Calculated properties

A neutral Be atom on Ga's site in H-covered GaP(001)-2×2 (one H atom per surface dimer, 1.18 nm² supercell) was studied in RPBE//r2SCAN+rVV10 (remark: r2SCAN+rVV10 missed its lab check; may include the trapping of the dopant's carrier), where its segregation energy from the tenth atomic layer to the second atomic layer (negative if favourable) equals 0.28 eV, its segregation energy from the tenth atomic layer to the fourth atomic layer (negative if favourable) equals -0.18 eV, its segregation energy from the tenth atomic layer to the sixth atomic layer (negative if favourable) equals -0.02 eV and its segregation energy from the tenth atomic layer to the eighth atomic layer (negative if favourable) equals -0.04 eV.